First-principles data

| compound | symmetry | functional | remark | maximum zone-center phonon frequency (no LO-TO splitting) [cm^-1] |
|---|---|---|---|---|
| In<sub>4</sub>Au | No. 68 | MACE-MPA-0 (machine-learned potential) | without LO-TO splitting | 126 |
| MoSeTe | No. 186 | PET-OMat-S+D3(BJ) (machine-learned potential) | without LO-TO splitting | 325 |